formula & space group & system & theory & remark & defect formation enthalpy ΔH$_f$ [eV] \\
\hline
Sc7AlN8 & P2/m & neutral N vacancy (site 1 of 4), 32-atom cell, from the pure elements & r2SCAN & - & 4.2 \\
orthorhombic Cd$_2$STe & Pmn2$_1$ & neutral Cu$_{i}$, 32-atom host supercell, chemical potentials taken from the elemental phases & r2SCAN+rVV10 & - & 2.0 \\
trigonal Ti$_2$Ru$_2$NiAl & P3m1 & neutral v$_{Al}$, 36-atom host supercell, chemical potentials taken from the elemental phases & SevenNet-l3i5 (machine-learned potential) & - & 3.1 \\
monoclinic SrIrCuO$_5$ & C2/c & neutral v$_{Ir}$, 32-atom host supercell, chemical potentials taken from the elemental phases & r2SCAN & doubtful: the cell, or its vacuum, may be too small for this result & 6.0 \\
hexagonal KLaO$_2$ & P6$_3$/mmc & neutral v$_{K}$, 32-atom host supercell, chemical potentials taken from the elemental phases & AM05 & doubtful: it includes the strain energy of another functional's geometry & 3.1 \\
triclinic In$_7$AlSb$_8$ & P1 & neutral v$_{Sb}$ (site 3 of 8), 32-atom host supercell, chemical potentials taken from the elemental phases & PBEsol & doubtful & 2.0 \\
tetragonal TaPt$_6$Al & P4/mmm & neutral v$_{Al}$, 32-atom host supercell, chemical potentials taken from the elemental phases & MS-PBEl & doubtful: it includes the strain energy of another functional's geometry & 3.0 \\
HfCrCo & Amm2 & neutral Cr vacancy (next to 2 Co, 4 Cr and 6 Hf), 36-atom cell, from the pure elements & TM & doubtful: it includes the strain energy of another functional's geometry & 3.0 \\
monoclinic Ga$_3$Al$_4$As$_7$ & Cm & neutral v$_{Al}$ (site 1 of 4), 28-atom host supercell, chemical potentials taken from the elemental phases & r2SCAN & - & 4.4 \\
Sc2SiO5 & I41/amd & neutral O vacancy (4-fold site), 32-atom cell, from the pure elements & PBEsol & - & 6.7 \\
rhombohedral Cu$_4$GaP$_{10}$ & R3m & neutral v$_{Cu}$ (4-fold site), 30-atom host supercell, chemical potentials taken from the elemental phases & PET-MAD-S 1.6 (machine-learned potential) & - & 1.6 \\
La3Pt7Ag2 & C2/m & neutral Ag vacancy, 36-atom cell, from the pure elements & PBEsol & doubtful: a reported test of magnetic order or of stability may not show what is said of it & 0.3 \\
cubic Ti$_3$AuH$_3$ & Pm$\bar{3}$n & neutral C$_{i}$, 28-atom host supercell, chemical potentials taken from the elemental phases & r2SCAN+SOC & doubtful: it includes the strain energy of another functional's geometry & 2.0 \\
orthorhombic Fe$_2$Zn$_2$OTe$_3$ & P222$_1$ & neutral v$_{Fe}$, 32-atom host supercell, chemical potentials taken from the elemental phases & r2SCAN & doubtful: it relaxed to a cell whose proportions differ from the given one's by over 8% & 0.0 \\
cubic Cs$_3$CoH$_6$ & Fm$\bar{3}$m & neutral v$_{H}$, 30-atom host supercell, chemical potentials taken from the elemental phases & MACE-MPA-0 (machine-learned potential) & - & 0.9 \\
monoclinic In$_6$GaTe$_4$Se$_3$ & Cm & neutral v$_{In}$ (site 5 of 6), 42-atom host supercell, chemical potentials taken from the elemental phases & PBEsol & - & 0.3 \\
Nb2Co3Cu & R-3m & neutral Nb vacancy, 24-atom cell, from the pure elements & r2SCAN & doubtful: the cells may be in different spin or electronic states, so their differences needn't come from the stated change & 0.3 \\
tetragonal Ta$_2$WRu$_9$ & P4/mmm & neutral Ta$_{W}$, 48-atom host supercell, chemical potentials taken from the elemental phases & GAM & doubtful: it includes the strain energy of another functional's geometry & -0.6 \\
In2Al3PSb4 & Imm2 & neutral Al vacancy (site 2 of 3), 50-atom cell, from the pure elements & r2SCAN+D4 & doubtful: it includes the strain energy of another functional's geometry & 3.2 \\
Sn4GeSi3 & R3m & neutral Si vacancy (next to 3 Si and 1 Sn), 32-atom cell, from the pure elements & LDA & - & -0.1 \\
Hf4Zr2CN5 & C2/m & neutral Hf vacancy, 36-atom cell, from the pure elements & PBEsol & doubtful & 3.4 \\
Co2PtNi2Al5 & P4mm & neutral Al-on-Ni antisite (site 1 of 2), 40-atom cell, from the pure elements & MACE-MPA-0 (machine-learned potential) & - & 2.0 \\
cubic RuIr$_3$ & Pm$\bar{3}$m & neutral B$_{i}$, supercell of 32 atoms, under ruthenium-rich conditions & HSE06 & doubtful: it includes the strain energy of another functional's geometry & 0.4 \\
tetragonal Ti$_9$ZnIn$_2$ & P4/mmm & neutral Zn$_{Ti}$ (site 2 of 4), 24-atom host supercell, chemical potentials taken from the elemental phases & SOGGA & doubtful: it includes the strain energy of another functional's geometry & 0.2 \\